DFT results

crystal & case & method & remark & vibrational frequency of Ar in the fixed host (lowest of three modes) [cm⁻¹] & vibrational frequency of Ar in the fixed host (middle of three modes) [cm⁻¹] & vibrational frequency of Ar in the fixed host (highest of three modes) [cm⁻¹] \\
\hline
added argon atom in amorphous WSi2 & in one cell, at the highest saddle of the easiest endless path, with nearby atoms W 2.53, Si 2.72, Si 2.76, W 2.78 Å away & DFT (r2SCAN) & a learned potential made the glass; no mode is imaginary here, as the unstable one also moves the host & 161 & 228 & 261 \\